Computed values

monoclinic hafnium dioxide, interstitial W atom (W_i), spin magnetic moments of 1 and 0 μB in charge states -3 and -4, respectively
functional: HISS
remark: one charge is never the lowest (negative U); such barriers missed their lab check, and real ones can be far lower
classical capture barrier from the configuration-coordinate curves (electron capture at charge -3): 0.18 eV
Marcus capture barrier (electron capture at charge -3): 0.09 eV